First-principles data

We ran DFT-PBE on Cd2ZnS3 (P3m1) and found that its lattice parameter a is 4.063 Å and its length of lattice vector c is 20.10 Å.